Simulation summary

- SnGe2Si5 (Pmm2): r²SCAN volume per atom 22.4 Å³ per atom
- AlGaNiPd (P4mm, no. 99): r²SCAN resistivity–mean free path product in the basal plane 7.950 10⁻¹⁶ Ω m², out-of-plane (c-axis) ρλ product 8.687 10⁻¹⁶ Ω m²
- SrPdZn4 (F-43m): r²SCAN formation energy per atom -0.29 eV atom⁻¹
- BiHf2SbSc2 (I4mm, no. 107): TM volume per atom 22.8 Å³ per atom
- FeNiP (P-62m, no. 189), +5.4% [11-20]/[0001] shear strain: LDA magnetic moment per atom 0.40 μB per atom
- V6RuMo (P4/mmm): PET-OMAD-S (machine-learned potential) volume per atom 13.2 Å³ per atom
- InGaAl2Sb4 (P3m1): HSE06 calculated band gap 0.59 eV
- magnesium metagermanate (Pmma, no. 51): rev-vdW-DF2 hole eff. mass (directional harmonic avg.) 2.708 m0, VRH shear modulus G 37.95 GPa, aggregate Young's modulus Y (VRH) 95.77 GPa, ν_VRH 0.262, polycrystalline longitudinal sound velocity 5.294 km/s [measured: MgGeO3 (ilmenite structure, R-3): longitudinal speed of sound = 7.97 km/s (polycrystal)]
- Br2HLu (P6_3/mmc, no. 194): r²SCANh calculated band gap 4.61 eV
- Li2Ca2Br3Cl3 (P1): r²SCAN volume per atom 26.0 Å³ per atom
- K2O6SnW (Fm-3m, no. 225): PET-MAD-S 1.6 (machine-learned potential) VRH shear modulus G 111.0 GPa, aggregate Young's modulus Y (VRH) 274.2 GPa, c11 357.6 GPa, c12 79.82 GPa, c44 95.54 GPa, ν_VRH 0.235
- Sc3InO6 (R-3): MACE-MPA-0 (machine-learned potential) minimum optical phonon frequency ω_min at the Γ point (imaginary modes negative) 108.8 cm-1
- SnHfSi2O8 (C2/m): PET-OMAD-S (machine-learned potential) (remark: without LO-TO splitting) maximum zone-center phonon frequency (no LO-TO splitting) 841 cm-1
- mohite (dicopper tin trisulfide), +0.5% uniaxial strain parallel to [001]: r²SCAN minimum optical phonon frequency ω_min at the Γ point (imaginary modes negative) 57.73 cm-1
- Bi4Br3ClSe4 (Cm, no. 8): rVV10 minimum optical phonon frequency ω_min at the Γ point (imaginary modes negative) 20.89 cm-1
- LaO6SbSn (P312, no. 149): mTASK calculated smallest direct gap 5.378 eV
- LaO6SbSr2 (C2/m, no. 12): r²SCAN volume per atom 15.2 Å³ per atom
- zirconium monotelluride (P4/nmm, no. 129), ε_biax = -2.4% in the (001) plane: LDA (remark: doubtful) ΔE vs. the undeformed cell 19.73 meV atom⁻¹
- Sn5SSe3Te (R3m), +0.75% uniaxial strain along [0001]: GGA-PBEsol minimum optical phonon frequency ω_min at the Γ point (imaginary modes negative) 24.17 cm-1
- As2OSSe (P1, no. 1): HSE06 (remark: doubtful: the cells may differ in a second way, such as a distortion that only some of them made, so their differences needn't come from the stated change) volume per atom 24.1 Å³ per atom
- C3HfTa2 (Immm, no. 71), in the unit cell of Ta2TiC3: r²SCAN ⟨d_NN⟩ 2.202 Å, mean Hf-site bond distance (CN = 6) 2.225 Å
- SSe2Sr3 (P-3m1, no. 164): PET-MAD-S 1.6 (machine-learned potential) minimum optical phonon frequency ω_min at the Γ point (imaginary modes negative) 78.95 cm-1, average lattice thermal conductivity at 300 K 7.019 W/(m K), phonon thermal conductivity κ_ph in the plane normal to c at 300 K 7.292 W/(m K), lattice thermal conductivity in the c direction at 300 K 6.475 W/(m K), average lattice thermal conductivity of the isotopically pure crystal at 300 K 7.190 W/(m K)
- Cu2MgSe3SiTe (Cm, no. 8): r²SCAN cell length a 8.219 Å, length of lattice vector b 8.181 Å, lattice parameter c 6.846 Å, density 4.847 g cm⁻³, ⟨d_NN⟩ 2.399 Å, conventional-cell β 125.9 deg
- PdSi2Ta2 (Immm, no. 71): PET-OMat-S (machine-learned potential) minimum optical phonon frequency ω_min at the Γ point (imaginary modes negative) 70.86 cm-1